- CH$_{3}$CH$_{2}$CHCH$_{2}$ on Rh(100): rev-vdW-DF2 (remark: this method missed its lab check on binding energies) adsorption Gibbs free energy ΔG$_{ads}$(T, p) at T = 200 °C and p = 10 Pa, harmonic approximation -0.28 eV, adsorption Gibbs free energy ΔG$_{ads}$(T, p) at T = 300 °C and p = 10 Pa, harmonic approximation -0.01 eV, adsorption Gibbs free energy ΔG$_{ads}$(T, p) at T = 400 °C and p = 10 Pa, harmonic approximation 0.25 eV
- hydroxylated hexagonal La$_{2}$O$_{3}$(0001) surface with 10.0 OH/nm², reaction O-H* + TaCl5 → O-TaCl4* + HCl (first ligand exchange), A = 1.20 nm² per surface cell: r2SCAN+rVV10 (remark: not checked against measurements) reaction energy from separated reactants to separated products -2.22 eV, reaction energy to the adsorbed product state, referenced to the separated reactants, before desorption -2.54 eV, energy of desorption of the gaseous product 0.32 eV
- clean AlN(10$\bar{1}$0), Si atom (bonded to 3 Cl and Si; one of 2 alike) of intact adsorbed Si2Cl6, θ = 1.08 nm⁻²: r2SCAN ΔSCF on r2SCAN+rVV10 geometries (remark: not checked against measurements; at best metastable, as a reacted form is lower) initial-state contribution to the Si 2p3/2 core-level shift relative to Si bonded to 3 Cl and Si in gas-phase Si$_{2}$Cl$_{6}$ 0.97 eV
- indium gallium oxide (amorphous, 1 In per 1 Ga), H atom (neighbours Ga at 1.60 Å (which has 3 O), Ga at 1.97 Å (5 O); nearest O at 2.47 and 2.49 Å) at an O vacancy with one H 2.1 Å away (charge -1; as H on metal; the missing O was bonded to 3 Ga; the metals nearest to the vacant site are Ga at 1.7 Å, In at 1.7 Å, Ga at 2.7 Å, Ga at 3.3 Å and Ga at 3.4 Å): LAK on r2SCAN geometries (remark: such values missed their lab check, which had only other elements; a learned potential made the glass; metals trap two of the electrons, and in HSE06 such forms are almost never as stable as charge +1; includes a lasting rearrangement of the glass) ²H quadrupole coupling constant C_Q 0.080 MHz, η (EFG) 0.17
- non-crystalline MgSiO$_{3}$, one Ar atom, at one cell's bottleneck, in a ring of 3 Mg, 3 Si and 6 O atoms, centred 1.05 Å from the nearest atom of the undisturbed glass, closest contact Ar to Mg 2.29 Å: r2SCAN on r2SCAN+rVV10 geometries (remark: not checked against measurements; a learned potential made the glass; bonds of the glass change; a lower path may be missing) permeation activation energy E$_{P}$ (maximum along the most favorable pathway through the glass, measured from the free gas) 4.05 eV, diffusion barrier (highest point on the lowest-barrier path through the glass, relative to the lowest-energy site) 3.59 eV
- Si diffusion along the Σ7 (21-30)[0001] symmetric tilt grain boundary in hcp Ru: RPBE (remark: the same calculation in r2SCAN missed its lab check) segregation energy relative to the most stable site in bulk Ru (negative = favourable) -1.31 eV
- germanium (Fd$\bar{3}$m), substitutional Pb on the Ge site at the Lomer dislocation core, Burgers vector 1/2⟨110⟩, line along ⟨110⟩, glide plane (001), core structure: 5/7 ring, one defect per 16.1 Å of line: HSE06 on r2SCAN geometries (remark: the same calculation in r2SCAN missed its lab check in Si; an electronic state is unsure; the crystal between the cell's cores is strongly sheared) E$_{b}$ to the dislocation (E$_{b}$ > 0 attractive), E$_{F}$ − E$_{VBM}$ = 0.05 eV 0.96 eV, E$_{b}$ to the dislocation (E$_{b}$ > 0 attractive), E$_{F}$ − E$_{VBM}$ = 0.14 eV 0.96 eV
- Ru$_{2}$Al$_{3}$ (I4/mmm), vacancy-assisted gold migration, on the Ru sublattice, in a pair with one Ru vacancy: PBEsol on r2SCAN geometries (remark: not checked against measurements; an upper bound; activation energies built on it missed their lab check) activation energy for migration within the (001) plane 3.42 eV, upper bound on the 3D migration barrier 6.78 eV, maximum saddle-point energy of the dopant-moving jumps, with the lowest dopant–vacancy pair as zero 2.53 eV
- fluorine-passivated Si$_{0.5}$Ge$_{0.5}$(100)-2×1 surface with a single F bonded to every dimer atom, etch step H(g) → H (on the site's neighbour Ge), with the surface's Ge-Ge parted (the first reaction of H• near the Si-Ge back bond of (*Ge)(*GeF)(*Si)SiF), near the site: one Ge that starts bonded to Si at 2.39, Ge at 2.44, Ge at 2.44 and Ge at 2.45 Å, 1.22 nm² cell: HSE06-D3(BJ)//r2SCAN+rVV10 (remark: its k-points omit Γ, so the gap may be too wide; one random arrangement of the alloy) computed band gap of the thin slab before the reaction step, including surface states 1.82 eV, energy of the highest occupied state of the initial slab, referenced to vacuum -7.36 eV, pre-reaction lowest unoccupied energy level of the slab with respect to vacuum -5.54 eV, computed band gap of the thin slab with adsorbed products, including surface states 0.93 eV
- titanium trialuminide (I4/mmm), vacancy-assisted bismuth migration, Al-site species + V_Al pair, chemical-potential range cut off by elemental precipitation or spontaneous vacancies, stability against other compounds not imposed: r2SCAN meta-GGA (remark: this method missed its lab check; an upper bound; diffusion in real samples may be far faster) Ti-rich activation energy for diffusion via equilibrium vacancies 2.58 eV, Al-rich activation energy for diffusion via equilibrium vacancies 3.16 eV
- a bilayer of SnSSe (Se-Sn-S from the bottom) on ZrSe2 in AbC BaC stacking, sites lettered from the bottom, anions in capitals, strained to a common lattice: HSE06-D3(BJ) on r2SCAN+rVV10 geometries (remark: not checked against measurements) electrostatic potential difference (vacuum above minus vacuum below) -357.2 mV
- beta-gallia, Li$_\text{Ga}$ center, Ga site with CN = 4, q = +1, Cs defect geometry: PBEsol at r2SCAN's lattice (remark: the ground state's spin is unsure) mean separation of the defect's lithium atom from 3 neighbouring oxygen atoms 1.893 Å